* Ca3P2 in C2/m: r2SCAN + spin-orbit coupling undoped carriers of each sign (900 K) 2.2e+15 per cm³
* PdGeS3 in C2/m, No. 12: r2SCAN + spin-orbit coupling (remark: The undoped crystal's own electrons and holes change the coefficient by 10 μV/K or more up to 10¹⁸ per cm³ at 900 K, and the second set's often at heavier doping and lower temperature too. Those values hang on the gap, and on giving electrons and holes the same relaxation time. r2SCAN usually makes a gap too narrow. HSE06 gives these bands a gap of 2.22 eV) undoped carriers of each sign (600 K) 3.3e+14 per cm³
* Sr6SbP3 in P21/m: HSE06 + spin-orbit coupling undoped carriers of each sign (600 K) 2.2e+14 per cm³
* NaZn4As3 in R-3m, No. 166: HSE06 + spin-orbit coupling undoped carriers of each sign (300 K) 3.7e+13 per cm³
* CuPS3 in P42/mnm, No. 136: r2SCAN + spin-orbit coupling (remark: The undoped crystal's own electrons and holes change the coefficient by 10 μV/K or more up to 10¹⁸ per cm³ at 900 K, and the second set's often at heavier doping and lower temperature too. Those values hang on the gap, and on giving electrons and holes the same relaxation time. r2SCAN usually makes a gap too narrow) undoped carriers of each sign (600 K) 9.4e+14 per cm³
* CaCuScTe3 in P21/m, No. 11: HSE06 + spin-orbit coupling undoped carriers of each sign (300 K) 1.8e+13 per cm³
* BeP2 in P41212, No. 92: HSE06 + spin-orbit coupling undoped carriers of each sign (900 K) 4.3e+14 per cm³
* MoSeS in P-3m1: HSE06 + spin-orbit coupling undoped carriers of each sign (600 K) 7.1e+14 per cm³
* Bi2Se3 in P21/m, No. 11: HSE06 + spin-orbit coupling undoped carriers of each sign (300 K) 9.6e+13 per cm³
* L21 Fe2NbAl: HSE06 + spin-orbit coupling undoped carriers of each sign (600 K) 6.7e+14 per cm³, undoped carriers of each sign (900 K) 5.5e+16 per cm³
* LaYCu2O2S2 in P4mm, No. 99: r2SCAN + spin-orbit coupling undoped carriers of each sign (900 K) 8.8e+14 per cm³
* Sr4SbNTe in Cmcm, No. 63: r2SCAN + spin-orbit coupling (remark: The undoped crystal's own electrons and holes change the coefficient by 10 μV/K or more up to 10¹⁹ per cm³ at 900 K, and the second set's often at heavier doping and lower temperature too. Those values hang on the gap, and on giving electrons and holes the same relaxation time. r2SCAN usually makes a gap too narrow. HSE06 gives these bands a gap of 1.09 eV) undoped carriers of each sign (300 K) 1.2e+13 per cm³